Computed values

Q: What does HISS+SOC give for CuGaO2 (#166) (in the AuCuO2 lattice)?
A: The theoretical band gap is 1.62 eV.
When unstrained CuGaO2 (delafossite) is measured, the optical gap is 3.6 eV (direct absorption edge).

Q: What does DFT-HSE06 give for Hf2Zr2C3N (#166) (in the Zr2Ti2C3N lattice)?
A: The theoretical band gap is 0.00 eV.

Q: What does sX-LDA give for MoPbF6 (#149) (ε_[0001] = -3%, uniaxial)?
A: The theoretical band gap is 2.12 eV.

Q: What does vdW-DF-cx give for Ni2Pd2Co3Mn (#115)?
A: The theoretical band gap is 0.00 eV.